DFT results

Task: estimate the PBEsol ΔSCF on r2SCAN+rVV10 geometries result for a Cl atom (in Cl3W; bonded to W; accepting an H bond from O; one of 3 alike) of the adsorbed product of the step O-H* + O-WCl4* → (O)2WCl3* + HCl (earlier: WCl5 binds at O-H and loses Cl as HCl) on hydroxylated α-Al₂O₃(0001) surface with 15.3 bridging OH groups per nm² (coverage = 0.73/nm2) (remark: not checked against measurements; the product may have lower forms; less sure, as electrons probably drifted into a level that the hole pulls down).
Answer: Cl 2p3/2 binding energy shift relative to Cl bonded to H in gas-phase HCl -5.01 eV

Task: estimate the HSE06-D3(BJ) on r2SCAN+rVV10 geometries result for one H atom on free-standing graphene with a divacancy (at its deepest site) (remark: bonds of the sheet break open).
Answer: net spin magnetisation 1 μ_B

Task: estimate the detailed balance with unit sticking on rev-vdW-DF2 result for the CH₃CH₂NH₂ adsorbate on the Co/Si-terminated CoSi₂(110) facet (remark: this method missed its lab check on binding energies).
Answer: log10 of the thermal desorption rate constant k_des in s⁻¹ at 200 °C 4.7, log10 of the thermal desorption rate constant k_des in s⁻¹ at 300 °C 6.8 and log10 of the thermal desorption rate constant k_des in s⁻¹ at 400 °C 8.3

Q: What does HISS give for an osmium atom occupying a titanium lattice site in rutile titanium dioxide (M_tot = 1 μ_B at q = +3, M_tot = 2 μ_B at q = +2) (remark: depends on the cell's size; from an extrapolated curve; such barriers missed their lab check, and real ones can be far lower)?
A: The electron capture barrier Eb (classical, CCD, initial charge state q = +3) is 1.55 eV.

Task: estimate the DFT-r2SCAN result for an O atom (bonded to 4 In; 3.77 Å from the defect) at two interstitial H from a split H2 (charge 0; as one H on metal and a hydroxyl; the metals nearest to either H are In at 1.7 Å, In at 2.7 Å, In at 2.8 Å, In at 2.9 Å and In at 3.2 Å) in amorphous In₂O₃ (a-In₂O₃) (remark: not checked against measurements; a learned potential made the glass; includes a lasting rearrangement of the glass; with the core hole its sign may differ).
Answer: initial-state oxygen 1s core-electron binding energy minus its mean value in the film without defects 0.33 eV and initial-state ΔBE(O 1s) vs. the same atom without the defect -0.04 eV

Task: estimate the LAK on r2SCAN geometries result for Zn₂SnO₄ (P₄₁₂₂) doped to 3.1×10²¹ cm⁻³ with W on the Sn sublattice (25% of sites) (periodically doped with neutral impurities, r2SCAN cell parameters from before doping, excluding SOC) (remark: not checked against measurements; dopant states pin the Fermi level, so the carrier count is an estimate).
Answer: CBM weight on W 16 % and Ec(minority spin) − Ec(majority spin) -0.014 eV

Task: estimate the HSE06 on r2SCAN+rVV10 geometries result for tetragonal (P42/nmc) Hf0.5Zr0.5O2 with Mg on 6.25% of the cation sites and compensating vacancies on 3.12% of the O sites (clamped to the polar phase's (001) plane at 0% biaxial strain, in its own lowest orientation, one quasi-random Hf15Zr15Mg2O62 cell) (remark: not checked against measurements).
Answer: offset of the highest occupied level from that of the polar Pca2_1 film, aligned at the anions -0.11 eV and anion-aligned conduction band edge, with the polar Pca21 film's conduction band edge as zero 0.28 eV

Q: What does RPBE ΔSCF on r2SCAN+rVV10 geometries give for a C atom (bonded to 3 C and Ru) of intact adsorbed Ru(EtCp)2 on bare Rh(111) (coverage 1.01 per nm²) (remark: not checked against measurements; partly dissociated, with a bond stretched by over 18%; a charge-transfer final state, so the main line may lie higher)?
A: The core-level C 1s binding-energy shift (relative to C bonded to 3 C and Ru in gaseous Ru(EtCp)2, after adding the adsorbate-free surface's work function) is -0.24 eV.

Task: estimate the DFT-HSE06 result for the complex formed by interstitial lithium and a beryllium atom occupying a gallium lattice site in beta-gallium oxide (ground-state structure at each charge state q) (remark: not checked against measurements).
Answer: defect relaxation volume in charge state +1 at EF = E_VBM 1.7 Å³ and relaxation volume for q = +1, EF at the CBM 9.1 Å³

Q: What does ωB97M-V/SMD//B3LYP-D4 give for rupture of the Ga–O bond of Ga(OH)₂(H₂O)-OGa(OH)₂(H₂O) (a molecular model of Ga₂O₃) on attack by acetic acid in water (3 additional explicit water molecules, 1 M etchant, pathway in which the metal first binds the incoming group) (remark: this method missed its lab check; the change with temperature is unreliable; the metal has fewer neighbors than in many solids, so may react far more easily than its film; the metal may hold too few waters; ωB97M-V's barriers on metals are below measured ones; forms with a further bridge, which can be much lower, were left out)?
A: The Gibbs energy of activation at 80 °C taken as the largest increase from the reactants or any preceding minimum is 55.4 kJ mol⁻¹ and the log10 of the reaction rate per bond in 1/s from the Eyring equation at 80 °C with 1 M etchant is 4.7.

Task: estimate the DFT-HSE06 result for an O vacancy close to the o-HfO₂(100)/a-SiO₂ heterointerface (interface 2, 5.7 Å deep in orthorhombic HfO₂, Hf coordination 3) (remark: one site in one model; this method missed its lab check).
Answer: isotropic HFCC (177Hf) of the atom with the largest spin population, charge state +1 178.0 MHz

Task: estimate the r2SCAN + T-matrix and Boltzmann transport result for Fe on Zn's site in ZnTe (F-43m) (neutral, 4 unpaired electrons, 1e20 defects/cm³) (remark: this method missed its lab check; leaves out scattering by the defect's spin or reorientation).
Answer: drop in κ_lat at room temperature 5.8 % and added lattice thermal resistivity Δ(1/κL) at room temperature 3.4 m K/kW

Q: What does LAK on r2SCAN geometries give for an H atom (of a hydroxyl; nearest O at 0.980 and 1.66 Å; its O has In at 2.09 Å (which has 6 O), In at 2.23 Å (5 O)) at interstitial H (charge -1; as a hydroxyl; nearest metals Ga at 2.4 Å, In at 2.5 Å, In at 2.6 Å, Ga at 2.6 Å and Ga at 2.8 Å) in indium gallium oxide (amorphous, 1 In per 1 Ga) (remark: such values missed their lab check, which had only other elements; a learned potential made the glass; it may ionize in a larger cell; metals trap two of the electrons, and in HSE06 such forms are almost never as stable as charge +1; includes a lasting rearrangement of the glass)?
A: The nuclear quadrupole coupling constant C_Q of ²H is 0.232 MHz and the η (EFG) is 0.04.

Task: estimate the DFT-HSE06 result for a nickel atom occupying a silicon lattice site in sinoite (disilicon dinitride oxide) (M_tot = 5 μ_B at q = +1, M_tot = 4 μ_B at q = 0) (remark: the spin is unsure; such energies were too low in their lab check).
Answer: vertical emission energy for radiative electron capture at charge state +1 5.40 eV and vertical excitation energy from the VBM to the defect level, initial charge state +1 1.20 eV

Task: estimate the DFT-HSE06 result for interstitial Zn near the interface in model 2 of a-SiO₂ on a-InGaZnO₄ (3.9 Å into the amorphous SiO2 from interface 2, bonded to 3 O at charge +2, unbonded at charge 0) (remark: one site in one model; shallow levels aren't counted; its depth differs with its charge).
Answer: stable charge state q for any EF in the a-InGaZnO₄ gap 2 e

Q: What does harmonic transition-state theory on rev-vdW-DF2 give for splitting of (CH₃)₂NNH₂* into N(CH₃)₂* and NH₂* on the (0001) face of ruthenium with preadsorbed chlorine at 5.9 × 10¹⁴ cm⁻² (A = 1.02 nm²) (remark: this method missed its lab check on clean surfaces' barriers; any barrier to entering the layer is left out; may be too fast, as any rise to the separated fragments isn't counted)?
A: The log10 of the reactive uptake coefficient at 300 °C, excluding site blocking by the layer is 0.0.